Simulation summary

* (110) cubic ZrAu2Al surface [Fm-3m], 9.3 Å thin film: GGA-PBEsol vacuum work function 4.59 eV
* HfZr2N [Immm], (010) surface, 10.9 Å film: HSE vacuum work function 3.38 eV
* (100) monoclinic Ni5Ge surface [C2/m], 14.7 Å thin film: HISS (remark: doubtful: the run may have ended in a false, metastable or unconverged electronic or spin state) vacuum work function 4.10 eV
* (010) monoclinic Hf6C5O surface [C2/m], 9.8 Å thin film: r2SCAN+D3(BJ)-ATM vacuum work function 3.64 eV
* Pd2Ge [I4/mmm], (100) surface, 13.9 Å film: GGA-PBEsol vacuum work function 4.75 eV
* (110) L10 FeNi surface, 8.7 Å thin film: PBEsol+SOC vacuum work function 4.71 eV
* Sr3IrN3 [P63/m], (0001) surface, 5.2 Å film: SG4 vacuum work function 2.55 eV
* Ti6In2N, (111)-oriented film, film thickness ~10 Å, plane indexed on the ordered lattice: r²SCAN vacuum work function 4.56 eV
* (001) monoclinic Ba2Mg2ScBi4 surface [C2/m], 14.4 Å thin film: HSE vacuum work function 2.36 eV
* (001) monoclinic Ca4PtAu surface [C2/c], 10.9 Å thin film: HSE vacuum work function 2.90 eV
* (10-10) hexagonal Au5Al surface [P-62m], 12.9 Å thin film: r²SCAN (remark: doubtful) vacuum work function 4.96 eV
* MoO2, (110) film, about 10 Å thick, with Se for the outermost O: r²SCAN vacuum work function 4.94 eV
* (10-10) rhombohedral Ru2Ir2CuAl3 surface [R-3m], 3.6 Å thin film: LDA vacuum work function 4.45 eV
* HfNb2MoC4 [C2/m], (010) surface, 6.3 Å film: HSE vacuum work function 3.88 eV
* (10-11) rhombohedral Co2AgSn4 surface [R-3m], 7.1 Å thin film: HISS vacuum work function 4.48 eV
* (100) monoclinic PdAu3In2 surface [C2/m], 5.9 Å thin film: BEEF-vdW (remark: doubtful: the k-mesh, or the interpolation on it, may be too coarse) vacuum work function 4.56 eV
* (100) tetragonal BaMg2AgZn surface [I4mm], 9.1 Å thin film: HISS vacuum work function 3.09 eV
* NbPd2 [I4/mmm], (110) surface, 9.4 Å film: HSE vacuum work function 4.71 eV
* (010) monoclinic Hf4NbC2N3 surface [Cm], 4.5 Å thin film: HSE12s vacuum work function 2.46 eV
* (11-20) rhombohedral Ca2Mg2Cu surface [R-3m], 10.4 Å thin film: GGA-PBEsol vacuum work function 3.34 eV
* (100) tetragonal SrAu2Al2 surface [I4/mmm], 4.3 Å thin film: GGA-PBEsol vacuum work function 3.65 eV
* (100) tetragonal TiZnBi surface [I4/mmm], 12.5 Å thin film: r²SCAN vacuum work function 3.95 eV
* (001) orthorhombic GdRu2B2 surface [Fddd], 7.3 Å thin film: r²SCAN vacuum work function 3.54 eV
* (010) orthorhombic NbRuP surface [Pnma], 3.7 Å thin film: GGA-PBEsol vacuum work function 4.52 eV
* (001) orthorhombic ordered Sn0.5Ge0.5 surface [Pmma], H-terminated 12.3 Å slab: optPBE-vdW vacuum work function 4.78 eV
* (11-20) hexagonal NbPtCu surface [P-6m2], 4.3 Å thin film: HSE vacuum work function 4.83 eV
* (001) orthorhombic MgSc3In surface [Cmcm], 4.6 Å thin film: vdW-DF-cx vacuum work function 2.90 eV
* BaMg2AuZn [I4mm], (100) surface, 9.0 Å film: HSE vacuum work function 3.09 eV
* Ti2GaN, (11-20)-oriented film, approximately 9 Å thick, indexed in the ordered unit cell, with Zr on the outermost Ti sites: r²SCAN (remark: doubtful) vacuum work function 3.23 eV
* (100) tetragonal LaBi3 surface [I4/mmm], 4.7 Å thin film: LDA vacuum work function 3.98 eV
* (010) orthorhombic Sc2Ru3Al surface [Cmmm], 13.1 Å thin film: HSE vacuum work function 4.19 eV
* Fe4Pt3Ni [P4/mmm], (110) surface, 9.4 Å film: r²SCAN vacuum work function 4.82 eV